Computed values

At the r2SCAN meta-GGA level, a Cl dopant on a Se site (next to 3 Cu and 1 Si) in Cu₂SiSe₃ (Imm2) (substitution level 1/15) shows a unit cell dimension a of 3.978 Å, a unit cell dimension b of 11.57 Å, a unit cell dimension c of 5.513 Å, a ⟨d⟩ from the doped site to its 4 NNs of 2.821 Å and a per-atom volume change ΔV/V0 of 2.075 %. At the r2SCAN meta-GGA level, Pd₅In₆ (C2/m) shows a unit cell dimension a of 8.013 Å, a unit cell dimension b of 13.57 Å and a unit cell dimension c of 4.570 Å. At the r2SCAN meta-GGA level, LiSc4AgZn2 (C2/m) shows a unit cell dimension a of 8.280 Å, a unit cell dimension b of 4.783 Å, a unit cell dimension c of 8.300 Å, a mass per unit volume of 4.556 g/cm^3, an average nearest-neighbor distance of 2.889 Å and a mean nearest-neighbour (NN) distance of lithium for a coordination number of 14 of 3.105 Å. At the r2SCAN meta-GGA level, TaRu₂Pt (P4/mmm) shows a unit cell dimension a of 3.914 Å and a unit cell dimension c of 3.852 Å.